Calculated properties

wurtzite ZnO, Li_Zn–In_Zn complex, charge 0, atom: Li with 4 O at 1.94 to 2.00 Å, part of the defect / HSE06 ΔSCF on r2SCAN geometries (remark: such values missed their lab check, which had only other elements) / Li 1s XPS chemical shift vs. Li on the Zn site (q = -1): 0.50 eV